| crystal | symmetry | case | theory | remark | result | observed |
|---|---|---|---|---|---|---|
| Pb4SnS5 | No. 12 | - | DFT-PBEsol | - | minimum optical phonon frequency ω_min at the Γ point (imaginary modes negative) 44.56 cm^-1 | - |
| Mn12Ge5 | No. 155 | neutral missing manganese atom (V_Mn) (9-fold site), cell size N_atoms = 34 | DFT-PBEsol | doubtful | N(E) within ~0.4 eV of E_F 0.971 states/eV per atom; DOS spin polarization near E_F 9.23 %; total magnetic moment per cell 31.04 Bohr magnetons; maximum spin magnetic moment on a single atom 2.026 Bohr magnetons | - |
| Ta8W | I4/mmm | (100) surface, 19.6 Å film | r2SCAN+SOC | - | electron work function 3.81 eV | - |
| Rb2CuAuCl6 | No. 139 | (100) face, film thickness 10.5 Å | DFT-PBEsol | - | calculated band gap 0.46 eV | - |
| InAlCl6 | No. 5 | 2D sheet, 4 monolayers | HSE06+D3 | - | calculated band gap 5.35 eV | - |
| In4P3As | P3m1 | (11-20) surface, 4.2 Å film | HISS | - | E_vac − E_CBM 3.34 eV | - |
| Mg3AgZn8 | No. 156 | neutral missing magnesium atom (V_Mg) (next to 4 Mg and 12 Zn), 36-atom cell, μ_i = μ_i(pure element) | DFT-r2SCAN | - | energy of formation 1.14 eV | - |
| RhCu2Al3 | No. 164 | (11-20) face, film thickness 4.2 Å | SOGGA | doubtful: it includes the strain energy of another functional's geometry | surface energy γ 1.67 J m⁻² | - |
| zincblende CdSe | No. 216 | (110) face, film thickness 8.6 Å | DFT-PBEsol | - | ionization potential (IP) 5.70 eV | CdSe (phase not stated): ionisation energy = 6.62 eV (single crystal, (110) face, 1x1 surface) |
| B4NP2As | No. 8 | - | DFT-PBEsol | - | B_0 175 GPa | - |
| CaY2ZrAs4 | P2/m | Si substituting for As (next to 1 Ca, 3 Y and 2 Zr), 1 in 16 | DFT-HSE06 | doubtful: it includes the strain energy of another functional's geometry | ΔE_sub 2.35 eV | - |
| CuZn2Al | I4/mmm | (100) surface, 5.6 Å film | DFT-HSE06 | doubtful | electron work function 4.42 eV | - |
| MgMoFe4 | No. 216 | neutral molybdenum-on-iron antisite (Mo_Fe), 24-atom cell, μ_i = μ_i(pure element) | DFT-r2SCAN | doubtful | energy of formation 0.42 eV | - |
| RuRh2Pd | No. 123 | gold substituting for ruthenium (Au_Ru), substitution level 1/8 | DFT-r2SCAN | - | N(E) within ~0.4 eV of E_F 1.165 states/eV per atom | - |
| Co3Ag | No. 59 | - | DFT (LDA) | - | net magnetic moment μ 1.24 μB/atom | - |
| FeTa2S6 | No. 8 | - | PET-OMat-S+D3(BJ) (machine-learned potential) | - | enthalpy of formation -0.99 eV atom⁻¹ | - |
| InGa6P7 | No. 146 | neutral missing phosphorus atom (V_P) (site 3 of 3), 28-atom cell, μ_i = μ_i(pure element) | DFT-HSE06 | doubtful: it includes the strain energy of another functional's geometry | energy of formation 3.63 eV | - |
| BaZn2Al5 | No. 71 | (100) face, film thickness 8.5 Å | GAM | - | N(E) within ~0.2 eV of E_F 0.356 states/eV per atom | - |
| SrCa5Ag6 | P2/m | - | r2SCAN+rVV10 | - | N(E) within ~0.4 eV of E_F 0.653 states/eV per atom | - |
| BaIrRhO6 | No. 149 | neutral interstitial rhodium (Rh_i), 27-atom cell, μ_i = μ_i(pure element) | DFT-PBEsol | doubtful: two programs disagree under PBEsol | energy of formation -0.62 eV | - |
| NaBaAgSnSe4 | No. 82 | (100) face, film thickness 11.1 Å | optB88-vdW | - | E_vac − E_CBM 4.46 eV | - |
| Sc4Au2AgGa | No. 166 | neutral gallium-on-silver antisite (Ga_Ag), cell size N_atoms = 32 | DFT-PBEsol | - | N(E) within ~0.4 eV of E_F 0.875 states/eV per atom | - |
| NiGeP3 | No. 9 | (010) face, film thickness 5.3 Å | PBEsol+DMFT | - | largest long-lived d-shell local moment in the paramagnetic state 0.084 Bohr magnetons; largest unscreened (instantaneous) d-shell local moment 0.969 Bohr magnetons; mass enhancement m*/m 1.112 | - |
| Sc3ZnN | No. 167 | - | DFT-PBEsol | - | stiffness matrix element C44 58.07 GPa; VRH Poisson's ratio 0.248; longitudinal acoustic velocity (polycrystalline average) 6.818 km s⁻¹; shear sound speed (polycrystalline) 3.945 km s⁻¹; Debye temperature from elastic constants 513.9 K | - |
| Ni3PtSi4 | Pm | - | PET-OMat-S (machine-learned potential) | - | enthalpy of formation -0.52 eV atom⁻¹ | - |
| TaVMn2Ir2Al2 | P-4m2 | neutral Mn-on-Ta antisite, 32-atom cell | DFT-PBEsol | - | N(E) within ~0.4 eV of E_F 0.373 states/eV per atom; DOS spin polarization near E_F 20.20 %; total magnetic moment per cell 1.888 Bohr magnetons; maximum spin magnetic moment on a single atom 2.599 Bohr magnetons | - |
| NpB6 | No. 123 | neutral missing boron atom (V_B) (site 1 of 2), B-rich limit, 28-atom supercell | DFT-r2SCAN | doubtful: it includes the strain energy of another functional's geometry | energy of formation 3.25 eV | - |
| Ta3W3Mo | No. 8 | niobium substituting for tungsten (Nb_W) (site 1 of 3), substitution level 1/12 | PET-MAD-S 1.6 (machine-learned potential) | - | ΔE_sub 0.00 eV | - |
| 1T-TaS2 | - | - | PBEsol+SOC | - | N(E) within ~0.4 eV of E_F 0.464 states/eV per atom | - |
| SnCl2 | No. 12 | 2D sheet, 2 monolayers | r2SCAN+rVV10 | - | calculated minimum direct band gap 2.941 eV | bulk SnCl2 (Pnma): band gap = 3.9 eV |
| LaPdRh3Hg | No. 160 | - | BEEF-vdW | - | N(E) within ~0.4 eV of E_F 1.244 states/eV per atom; mixing enthalpy with respect to F-43m LaPd4Hg and F-43m LaRh4Hg 30.94 meV/atom | - |
| AgInTeSe | No. 7 | - | DFT-PBEsol | - | enthalpy of formation -0.28 eV atom⁻¹ | - |